Simulation summary

[r²SCAN+rVV10] C13H15ClN2O in P21: m_e* (2° from [001]) = 1.7 m0, electron effective mass along b = 4.2 m0, effective mass of conduction electrons along a direction inclined 2° to the reciprocal lattice vector a* = 29 m0
[DFT (r2SCAN)] CaY2Si2S8 in Cc: electron effective mass along b = 3.3 m0, effective electron mass along c* = 4.0 m0, conduction-band effective mass along a = 12 m0
[DFT (r2SCAN)] Cs2ReH9 in P-62m: electron effective mass in the ab plane = 3.0 m0, conduction-band effective mass along c = 0.69 m0
[r²SCAN+rVV10] Mg3Si4O10(O2) in Cc: m_e* at 6° from a = 4.4 m0, electron effective mass along b = 7.1 m0, electron effective mass in a direction tilted 6 degrees from the perpendicular to the ab plane = 16 m0
[r²SCAN+rVV10] La2NI2F in Ibam: conduction-band effective mass along a = 0.54 m0, conduction-band effective mass along c = 0.55 m0, electron effective mass along b = 4.1 m0
[r²SCAN+rVV10] Bi2OSe2 in Cmc21: conduction-band effective mass along a = 0.24 m0, electron effective mass along b = 0.43 m0, conduction-band effective mass along c = 0.51 m0
[DFT (r2SCAN)] PbTi2O6 in C2/m: m_e* (22° from [001]) = 0.42 m0, electron effective mass along b = 0.95 m0, effective mass of conduction electrons along a direction inclined 22° to the reciprocal lattice vector a* = 1.3 m0
[DFT (r2SCAN)] Sr2Mn2O4Se in Pnma: conduction-band effective mass along a = 1.3 m0, electron effective mass along b = 5.1 m0, conduction-band effective mass along c = 10 m0